## Pb2SeS (space group R-3m), temperature: 900, bands: hse06, doping: 19
r2SCAN's bands fitted to HSE06's (with spin-orbit coupling) results
band gap (+) or band overlap (−) of the band structure used, in HSE06 with SOC: 0.24 eV

## Ag2 Ga1 In1 S4 (space group I4̄), temperature: 600, bands: hse06, doping: 19
r2SCAN's bands fitted to HSE06's (with spin-orbit coupling) results
band gap (+) or band overlap (−) of the band structure used, in HSE06 with SOC: 1.83 eV

## Cd1 Cu2 Ge1 S2 Te2 (space group Pmn2₁), temperature: 600, bands: hse06, doping: 19
r2SCAN's bands fitted to HSE06's (with spin-orbit coupling) results
band gap (+) or band overlap (−) of the band structure used, in HSE06 with SOC: 1.48 eV

## ordered Mg₀.₇₅Zn₀.₂₅Se (space group Pmn2₁), temperature: 900, bands: hse06, doping: 19
r2SCAN's bands fitted to HSE06's (with spin-orbit coupling) results
band gap (+) or band overlap (−) of the band structure used, in HSE06 with SOC: 3.26 eV

## Bi2 Se1 Te2 (space group R3̄m), temperature: 600, bands: hse06, doping: 19
r2SCAN's bands fitted to HSE06's (with spin-orbit coupling) results
band gap (+) or band overlap (−) of the band structure used, in HSE06 with SOC: 0.36 eV

## vacancy-ordered double perovskite Cs₂TiI₆
r2SCAN's bands fitted to HSE06's (with spin-orbit coupling) results
band gap (+) or band overlap (−) of the band structure used, in HSE06 with SOC: 1.61 eV

## Sb1 Si1 Te3 (space group R3̄), temperature: 600, bands: hse06, doping: 19
r2SCAN's bands fitted to HSE06's (with spin-orbit coupling) results
band gap (+) or band overlap (−) of the band structure used, in HSE06 with SOC: 0.66 eV

## Cu2 Se2 Si1 Te2 Zn1 (space group C2), temperature: 600, bands: hse06, doping: 19
r2SCAN's bands fitted to HSE06's (with spin-orbit coupling) results
band gap (+) or band overlap (−) of the band structure used, in HSE06 with SOC: 1.24 eV